H6 La1 Na1 Os1 (F4̄3m, cubic)
functional: r2SCAN
ΔEf: -0.59 eV per atom